First-principles data

* FeB in Cmcm, +2.25% shear strain between [100] and [001]: PBEsol (remark: without LO-TO splitting) highest zone-center phonon frequency 747 cm⁻¹
* AuCu4Sc in F-43m, cubic: SevenNet-0 (machine-learned potential) (remark: without LO-TO splitting) highest zone-center phonon frequency 314 cm⁻¹
* HfNa2F6 in P-31m, trigonal: PET-MAD-S 1.6 (machine-learned potential) (remark: without LO-TO splitting) highest zone-center phonon frequency 578 cm⁻¹
* ZrPbF6 in Fm-3m, cubic: PBEsol (remark: without LO-TO splitting) highest zone-center phonon frequency 606 cm⁻¹
* Ge in P43212, tetragonal: r²SCAN (remark: without LO-TO splitting) highest zone-center phonon frequency 288 cm⁻¹ [expt.: Ge (diamond, Fd-3m): highest zone-centre phonon = 300.6 cm⁻¹ (Raman)]
* Ti3Sc2N4 in P-3m1, trigonal: PBEsol (remark: without LO-TO splitting) highest zone-center phonon frequency 612 cm⁻¹
* CrYF6 in Fm-3m, cubic: PET-OMat-S (machine-learned potential) (remark: without LO-TO splitting) highest zone-center phonon frequency 609 cm⁻¹
* AlGaInSb3 in P3m1, trigonal: PET-OMat-S (machine-learned potential) (remark: without LO-TO splitting) highest zone-center phonon frequency 301 cm⁻¹